Calculated properties

crystal	space group	system	functional	remark	result
AlCo	Pm-3m	free-standing 1.2 nm thick (110) film, slab of 6 atomic layers, ordered H adlayer (8.9 atoms/nm²) on the top surface	r2SCAN on rescaled PBEsol geometries	-	density of states at the Fermi level (per atom of the conductor) 0.487 states/(eV atom)
amorphous InGaZnO4 (a-InGaZnO4)	-	O atom (bonded to 2 In and 1 Zn; 3.86 Å from the defect) at an O vacancy holding one H (charge -1; as H on metal; the missing O was bonded to 2 Ga and 1 Zn; nearest metals Zn at 1.6 Å, Ga at 1.8 Å, Ga at 1.9 Å, Zn at 3.2 Å and In at 3.3 Å)	HSE06 on r2SCAN geometries	such values missed their lab check; a learned potential made the glass; it may ionize in a larger cell; metals trap two of the electrons, and in HSE06 such forms are almost never as stable as charge +1	quadrupole coupling C_Q of ¹⁷O 4.20 MHz
the gas-phase dissociative ionization e⁻ + SiEt2 → SiEt⁺ + C2H5 + 2 e⁻	-	-	CCSD(T)//ωB97X-D3(BJ)	not checked against measurements	thermochemical threshold energy at 0 K 9.81 eV
the reaction Ru(chd)(CO)3* → Ru(CO)3* + chd* on Ru(0001) precovered with 5.0 O per nm²	-	1.59 nm² cell, chd: 1,3-cyclohexadiene	harmonic transition-state theory on RPBE//rev-vdW-DF2	the path may rise further; any barrier to entering the layer is left out; only an estimate, as no saddle converged; may be too fast, as any rise to the separated fragments isn't counted	log10 of the reaction probability per collision from the gas (300 °C, if the layer doesn't block it) -23.5